Calculated properties

Within transition-state theory on rev-vdW-DF2//r2SCAN+rVV10, bis(ethylcyclopentadienyl)ruthenium adsorbed on a full inhibitor layer of benzotriazole (bound by benzotriazole → C6H4N3* + ½ H2; 4.7 per nm²) on bare Cu(111) (1.48 nm² cell, gas at 10 Pa) (remark: not checked against measurements; with estimated vibrations) is found to have a log10 of the equilibrium fractional coverage by the intact molecule, ignoring reactions (250 °C) of -10.1.

Bis(ethylcyclopentadienyl)ruthenium adsorbed on a full inhibitor layer of (dimethylamino)trimethylsilane (bound by SiMe3(NMe2) + H* → SiC3H9* + C2H7N; 2.5 per nm²) on amorphous HfO2 with 6.7 OH per nm² (1.19 nm² cell, gas at 10 Pa) was studied in transition-state theory on rev-vdW-DF2//r2SCAN+rVV10 (remark: not checked against measurements; one patch of a glass that a learned potential made; with estimated vibrations), where its log10 of the equilibrium fractional coverage by the intact molecule, ignoring reactions (250 °C) equals -7.7.

Tricarbonyl(trimethylenemethane)ruthenium adsorbed on Mo(110) (clean surface) (supercell area 1.12 nm², p_gas = 10 Pa) was studied in transition-state theory on optB88-vdW//r2SCAN+rVV10 (remark: not checked against measurements; the adsorbed molecule has a nearly broken bond), where its log10 of the equilibrium fractional coverage by the intact molecule, ignoring reactions (250 °C) equals 0.0.

Within transition-state theory on ωB97M-V//r2SCAN+rVV10, dichlorobis(cyclopentadienyl)hafnium adsorbed on hydroxylated m-ZrO2(-111) with 4.5 bridging OH/nm² (supercell area 1.33 nm², p_gas = 10 Pa) (remark: not checked against measurements; includes a rearrangement of the surface) is found to have a log10 of the equilibrium fractional coverage by the intact molecule, ignoring reactions (250 °C) of 0.0.

Within transition-state theory on r2SCAN+rVV10, HfCl4 adsorbed on a full inhibitor layer of ethanol (bound by EtOH + OH* → C2H5O* + H2O; 5.4 per nm²) on a-Al2O3 slab with 7.2 surface OH per nm² (supercell area 1.11 nm², p_gas = 10 Pa) (remark: not checked against measurements; one patch of a glass that a learned potential made; the slab has a lower form; with estimated vibrations) is found to have a log10 of the equilibrium fractional coverage by the intact molecule, ignoring reactions (250 °C) of -4.4.

Bis(cyclopentadienyl)dihydridomolybdenum adsorbed on a full inhibitor layer of butanethiol (bound by BuSH → C4H9S* + ½ H2; 5.6 per nm²) on clean (100) surface of TiN (supercell area 1.78 nm², p_gas = 10 Pa) was studied in transition-state theory on optB88-vdW//r2SCAN+rVV10 (remark: not checked against measurements; the reference layer relaxed to a lower form; with estimated vibrations), where its log10 of the equilibrium fractional coverage by the intact molecule, ignoring reactions (250 °C) equals -8.8.

Within transition-state theory on r2SCAN+rVV10, H2 adsorbed on a full inhibitor layer of ethanol (bound by EtOH → C2H5O* + ½ H2; 5.7 per nm²) on Ru(0001) (clean surface) (supercell area 1.57 nm², p_gas = 10 Pa) (remark: this method missed its lab check on layers' densities and losses; includes a rearrangement of the surface; the adsorbed molecule has a nearly broken bond) is found to have a log10 of the equilibrium fractional coverage by the intact molecule, ignoring reactions (250 °C) of -7.7.

Within transition-state theory on rev-vdW-DF2//r2SCAN+rVV10, Si2Cl6 adsorbed on a full inhibitor layer of (dimethylamino)trimethylsilane (bound by SiMe3(NMe2) + H* → SiC3H9* + C2H7N; 2.8 per nm²), less one molecule per cell, on amorphous SiO2 with 4.1 OH per nm² (1.45 nm² cell, gas at 10 Pa) (remark: not checked against measurements; one patch of a glass that a learned potential made; the slab has a lower form; with estimated vibrations) is found to have a log10 of the equilibrium fractional coverage by the intact molecule, ignoring reactions (400 °C) of -10.1.

Within transition-state theory on r2SCAN+rVV10, HfCl4 adsorbed on a full inhibitor layer of acetic acid (bound by AcOH + OH* → C2H3O2* + H2O; 5.7 per nm²) on native cobalt oxide, modelled as wurtzite CoO(0001) with 5.7 bridging OH/nm² (supercell area 1.40 nm², p_gas = 10 Pa) (remark: not checked against measurements; with estimated vibrations) is found to have a log10 of the equilibrium fractional coverage by the intact molecule, ignoring reactions (250 °C) of -9.2.

Mo(CO)6 adsorbed on a full inhibitor layer of acetic acid (bound by AcOH → C2H3O2* + ½ H2; 7.4 per nm²) on W(110) (clean surface) (supercell area 1.48 nm², p_gas = 10 Pa) was studied in transition-state theory on r2SCAN+rVV10 (remark: not checked against measurements; with estimated vibrations), where its log10 of the equilibrium fractional coverage by the intact molecule, ignoring reactions (250 °C) equals -9.6.

Within transition-state theory on ωB97M-V//r2SCAN+rVV10, tetrakis(dimethylamido)hafnium adsorbed on a full inhibitor layer of dichlorodimethylsilane (bound by SiMe2Cl2 + H* → SiC2H6Cl* + HCl; 2.6 per nm²) on amorphous Si3N4 with 4.3×10¹⁴ cm⁻² NH2 and 4.3×10¹⁴ cm⁻² NH (supercell area 1.16 nm², p_gas = 10 Pa) (remark: not checked against measurements; one patch of a glass that a learned potential made; the slab has a lower form; with estimated vibrations) is found to have a log10 of the equilibrium fractional coverage by the intact molecule, ignoring reactions (250 °C) of -7.6.

Tetrakis(dimethylamido)hafnium adsorbed on a full inhibitor layer of butylphosphonic acid (bound by BuPO3H2 + OH* → PC4H10O3* + H2O; 4.7 per nm²), less one molecule per cell, on amorphous Ta2O5 with 4.7 OH per nm² (1.27 nm² cell, gas at 10 Pa) was studied in transition-state theory on optB88-vdW//r2SCAN+rVV10 (remark: not checked against measurements; one patch of a glass that a learned potential made; the reference layer relaxed to a lower form; the slab has a lower form; with estimated vibrations), where its log10 of the equilibrium fractional coverage by the intact molecule, ignoring reactions (250 °C) equals -4.6.

Bis(ethylcyclopentadienyl)ruthenium adsorbed on a full inhibitor layer of butanethiol (bound by BuSH + OH* → C4H9S* + H2O; 2.7 per nm²) on a-TiO2 slab with 4.1 surface OH per nm² (supercell area 1.46 nm², p_gas = 10 Pa) was studied in transition-state theory on HSE06-D3(BJ)//r2SCAN+rVV10 (remark: not checked against measurements; one patch of a glass that a learned potential made; with estimated vibrations), where its log10 of the equilibrium fractional coverage by the intact molecule, ignoring reactions (250 °C) equals -6.2.

Bis(ethylcyclopentadienyl)ruthenium adsorbed on a full inhibitor layer of (dimethylamino)trimethylsilane (bound by SiMe3(NMe2) + H* → SiC3H9* + C2H7N; 3.4 per nm²) on Si(100)-(2×1), with one OH and one H on each dimer, and every OH on the same side of the row (1.18 nm² cell, gas at 10 Pa) was studied in transition-state theory on HSE06-D3(BJ)//r2SCAN+rVV10 (remark: not checked against measurements; crowded by its periodic images; with estimated vibrations), where its log10 of the equilibrium fractional coverage by the intact molecule, ignoring reactions (250 °C) equals -8.6.

WF6 adsorbed on Cu2O(100) with 5.6 bridging OH per nm² (a model of copper's native oxide) (1.43 nm² cell, gas at 10 Pa) was studied in transition-state theory on rev-vdW-DF2//r2SCAN+rVV10 (remark: not checked against measurements), where its log10 of the equilibrium fractional coverage by the intact molecule, ignoring reactions (250 °C) equals -9.6.